DFT-r2SCAN predicts that SrGe2P2 (P4_2mc, #105) (300 K) has a cubic forces at classical thermal displacements percent of harmonic of 18, a four phonon percent of heat carrying phonons scattering of 12 and a tunnelling percent of conductivity of 16.

DFT-r2SCAN gives Ca2MgRuO6 (P21/c) (at 600 K) a median free path (heat carriers) of 13 nm, a median speed (heat carriers) of 3.7 km/s and a median lifetime (heat carriers) of 3.3 ps.

r²SCAN+U and HSE06 gives SrCoRuO5 (C2/c) an electronic permittivity of 7.03, an ionic permittivity of 30.0, a refractive index of 2.65, a birefringence of 0.163, a reflectance below the gap of 0.205 and an electronic polarisability of 16.4 Å³ per formula unit.

DFT-r2SCAN gives tetragonal PdO (P42/mmc) (at 600 K) a lattice thermal conductivity within one 100 nm grain (a) of 24 W/(m K), a lattice thermal conductivity within one 100 nm grain (b) of 24 W/(m K) and a lattice thermal conductivity within one 100 nm grain (c) of 22 W/(m K).